LaCrCl3F3 (Fmm2) by HSE06 hybrid DFT → mean nearest-neighbour (NN) separation for chlorine 2.337 Å